Computed values

## tetragonal CuIr₂Rh in P4mm, no. 99
r2SCAN results
volume-normalized absorption cross section of a small nanosphere in water (400–700 nm): 8.5 μm²/μm³
volume-normalized absorption cross section of a small nanosphere in water (700–1350 nm): 1.8 μm²/μm³

## hexagonal Sn₃La₁₀P₃ in P6̄2m, no. 189
r2SCAN results
volume-normalized absorption cross section of a small nanosphere in water (400–700 nm): 16 μm²/μm³
volume-normalized absorption cross section of a small nanosphere in water (700–1350 nm): 5.8 μm²/μm³